formula & system & functional & remark & shorter reacting Si-O distance at the transition state [Å] & longer active Si-O distance in the transition state [Å] & r‡(Mo–O) for the reacting atoms [Å] \\
\hline
amorphous SiO2 surface bearing 4.1 OH groups per nm² & reaction O-[C5H13O2Si]* + MoOCl4 → O-MoCl4(O[C5H13O2Si])* at a full inhibitor layer of trimethoxy(propyl)silane (bound by Si(nPr)(OMe)3 + H* → SiC5H13O2* + CH4O; 2.8 per nm²), less one molecule per cell,, 1.45 nm² cell & r2SCAN+rVV10 & an unconfirmed saddle; one patch of a glass that a learned potential made; the slab has a lower form & 1.87 & 2.08 & 2.43 \\